[DFT-HSE06] Ta2MoAlN2 in P4/nmm, neutral Al vacancy, 48-atom cell, from the pure elements (remark: doubtful: it includes the strain energy of another functional's geometry): formation energy = -0.5 eV